{"compound": "V_O–2H complex near the interface of a-SiO2 on a-InGaZnO4", "system": "d_int = 2.2 Å (in a-InGaZnO4, from interface #2)", "method": "HISS", "remark": "one site in one model; the glass itself may hold the carrier; the passivant doesn't stay bonded at the defect; a nearby site is lower; a lower state of another sort isn't counted; includes a wider rearrangement of the stack; an unsure charge correction; the same calculation in HSE06 missed its lab check", "defect level (+4/+2) above E_V of a-InGaZnO4 [eV]": 3.44}
{"compound": "N substituting for O, with H added, near the a-Al2O3/a-InGaZnO4 interface", "system": "d_int = 2.7 Å (in a-Al2O3, from interface #1)", "method": "hybrid DFT (HSE06)", "remark": "one site in one model; a metastable level; the passivant doesn't stay bonded at the defect; includes a wider rearrangement of the stack; this method missed its lab check", "defect level (+3/+2) above E_V of a-InGaZnO4 [eV]": 2.07, "defect level (+2/+1) above E_V of a-InGaZnO4 [eV]": 1.83}